Calculated properties

With ωB97X-D3(BJ), we obtain for gaseous Hf(allyl)(NMe2)3 (name: (allyl)tris(dimethylamido)hafnium) a zero-point vibrational energy of 8.573 eV.
With ωB97X-D3(BJ), we obtain for gaseous GeCl3(hfac) (name: trichloro(hexafluoroacetylacetonato)germane) a zero-point vibrational energy of 1.976 eV.